Calculated properties

crystal, symmetry, method, result
CuHfSnS4, Imma, DFT (r2SCAN), avg. Bader vol. (Cu) 14.8 Å3; avg. Bader vol. (Hf) 12.5 Å3; avg. Bader vol. (Sn) 16.8 Å3; avg. Bader vol. (S) 25.7 Å3
CaMg3Al8, "P3m1, No. 156", DFT (r2SCAN), avg. Bader vol. (Ca) 13.8 Å3; avg. Bader vol. (Mg) 7.4 Å3; avg. Bader vol. (Al) 24.1 Å3
NaBa2AmO6, "Fm-3m, No. 225", DFT (r2SCAN), avg. Bader vol. (Na) 7.1 Å3; avg. Bader vol. (Ba) 23.8 Å3; avg. Bader vol. (Am) 12.2 Å3; avg. Bader vol. (O) 14.3 Å3
CaNi5Sn, "Pnma, No. 62", DFT (r2SCAN), avg. Bader vol. (Ca) 12.0 Å3; avg. Bader vol. (Ni) 13.4 Å3; avg. Bader vol. (Sn) 19.4 Å3
Hf4SnAsN2, P-6m2, DFT (r2SCAN), avg. Bader vol. (Hf) 13.4 Å3; avg. Bader vol. (Sn) 27.1 Å3; avg. Bader vol. (As) 21.9 Å3; avg. Bader vol. (N) 12.6 Å3
CaNi5Ga7, "Imm2, No. 44", DFT (r2SCAN), avg. Bader vol. (Ca) 12.2 Å3; avg. Bader vol. (Ni) 13.2 Å3; avg. Bader vol. (Ga) 14.6 Å3
SrCaCu, "C2/m, No. 12", DFT (r2SCAN), avg. Bader vol. (Sr) 27.1 Å3; avg. Bader vol. (Ca) 30.5 Å3; avg. Bader vol. (Cu) 42.8 Å3
Zr5Bi4, "I4/m, No. 87", r²SCAN+rVV10, avg. Bader vol. (Zr) 18.7 Å3; avg. Bader vol. (Bi) 37.3 Å3
W5Ir6Pt, "Immm, No. 71", DFT (r2SCAN), avg. Bader vol. (W) 12.9 Å3; avg. Bader vol. (Ir) 16.3 Å3; avg. Bader vol. (Pt) 16.1 Å3
Sr8P5Te, "I-4, No. 82", r²SCAN+rVV10, avg. Bader vol. (Sr) 20.1 Å3; avg. Bader vol. (P) 40.1 Å3; avg. Bader vol. (Te) 45.6 Å3
Pd2Be, "I4/mmm, No. 139", DFT (r2SCAN), avg. Bader vol. (Pd) 17.4 Å3; avg. Bader vol. (Be) 2.3 Å3
K2La6OsI12, P21/c, r²SCAN+rVV10, avg. Bader vol. (K) 25.2 Å3; avg. Bader vol. (La) 24.6 Å3; avg. Bader vol. (Os) 38.6 Å3; avg. Bader vol. (I) 53.3 Å3
MnSn2I6, "P-31m, No. 162", r²SCAN+U+rVV10, avg. Bader vol. (Mn) 14.0 Å3; avg. Bader vol. (Sn) 24.9 Å3; avg. Bader vol. (I) 47.2 Å3
Hf8Ti2FeSb5, "I422, No. 97", DFT (r2SCAN), avg. Bader vol. (Hf) 17.1 Å3; avg. Bader vol. (Ti) 13.3 Å3; avg. Bader vol. (Fe) 18.4 Å3; avg. Bader vol. (Sb) 28.3 Å3
Ti6VGa5, "P2/m, No. 10", DFT (r2SCAN), avg. Bader vol. (Ti) 12.1 Å3; avg. Bader vol. (V) 15.6 Å3; avg. Bader vol. (Ga) 19.8 Å3
Ti5AlPb2, "I4/mcm, No. 140", DFT (r2SCAN), avg. Bader vol. (Ti) 13.7 Å3; avg. Bader vol. (Al) 21.1 Å3; avg. Bader vol. (Pb) 30.0 Å3
Zn2CoO4, "P4_122, No. 91", r²SCAN+U, avg. Bader vol. (Zn) 9.5 Å3; avg. Bader vol. (Co) 6.7 Å3; avg. Bader vol. (O) 11.2 Å3
CaCoF5, "C2/m, No. 12", r²SCAN+U, avg. Bader vol. (Ca) 12.4 Å3; avg. Bader vol. (Co) 7.1 Å3; avg. Bader vol. (F) 16.2 Å3
CaYbC2Br, "P-1, No. 2", DFT (r2SCAN), avg. Bader vol. (Ca) 13.6 Å3; avg. Bader vol. (Yb) 16.3 Å3; avg. Bader vol. (C) 16.3 Å3; avg. Bader vol. (Br) 35.3 Å3
CaZn6Si2, "P4/mmm, No. 123", DFT (r2SCAN), avg. Bader vol. (Ca) 13.5 Å3; avg. Bader vol. (Zn) 15.0 Å3; avg. Bader vol. (Si) 21.5 Å3
Sc3Pd2Zn, "P4/mmm, No. 123", DFT (r2SCAN), avg. Bader vol. (Sc) 11.3 Å3; avg. Bader vol. (Pd) 25.4 Å3; avg. Bader vol. (Zn) 23.4 Å3
Nb4Co2C, "Fd-3m, No. 227", DFT (r2SCAN), avg. Bader vol. (Nb) 14.6 Å3; avg. Bader vol. (Co) 14.9 Å3; avg. Bader vol. (C) 11.3 Å3
PtCd4, "Im-3m, No. 229", DFT (r2SCAN), avg. Bader vol. (Pt) 23.9 Å3; avg. Bader vol. (Cd) 24.2 Å3
Ba3SiS5, "I4/mcm, No. 140", r²SCAN+rVV10, avg. Bader vol. (Ba) 26.2 Å3; avg. Bader vol. (Si) 5.3 Å3; avg. Bader vol. (S) 31.0 Å3
HgGaPaCl6, "P-31c, No. 163", r²SCAN+rVV10, avg. Bader vol. (Hg) 42.2 Å3; avg. Bader vol. (Ga) 24.2 Å3; avg. Bader vol. (Pa) 17.9 Å3; avg. Bader vol. (Cl) 34.1 Å3
BaPb8As6, "R-3, No. 148", r²SCAN+rVV10, avg. Bader vol. (Ba) 26.6 Å3; avg. Bader vol. (Pb) 31.2 Å3; avg. Bader vol. (As) 29.8 Å3
Fr2RbCmCl6, Fm-3m, r²SCAN+rVV10, avg. Bader vol. (Fr) 49.4 Å3; avg. Bader vol. (Rb) 25.2 Å3; mean Bader volume per curium atom 18.6 Å3; avg. Bader vol. (Cl) 38.0 Å3
BaAg2SbCl8, "P-1, No. 2", r²SCAN+rVV10, avg. Bader vol. (Ag) 20.2 Å3; avg. Bader vol. (Ba) 28.1 Å3; avg. Bader vol. (Sb) 16.6 Å3; avg. Bader vol. (Cl) 30.6 Å3
LiPbAcTe3, "P2_1/m, No. 11", r²SCAN+rVV10, avg. Bader vol. (Li) 3.9 Å3; avg. Bader vol. (Pb) 27.3 Å3; avg. Bader vol. (Ac) 27.9 Å3; avg. Bader vol. (Te) 47.5 Å3
GaMoO4F, "P4/nmm, No. 129", DFT (r2SCAN), avg. Bader vol. (Ga) 6.8 Å3; avg. Bader vol. (Mo) 10.6 Å3; avg. Bader vol. (O) 14.8 Å3; avg. Bader vol. (F) 14.7 Å3
C5H2S4, "P2_12_12_1, No. 19", r²SCAN+rVV10, avg. Bader vol. (C) 11.0 Å3; avg. Bader vol. (H) 6.0 Å3; avg. Bader vol. (S) 25.0 Å3
PdAuBi6, "R-3, No. 148", r²SCAN+rVV10, avg. Bader vol. (Pd) 21.4 Å3; avg. Bader vol. (Au) 25.6 Å3; avg. Bader vol. (Bi) 29.2 Å3